We ran r²SCAN+rVV10 on Cs$_{2}$OsBr$_{5}$Cl (I4mm) and found that its distance to the next valence band of its spin is 0.44 eV.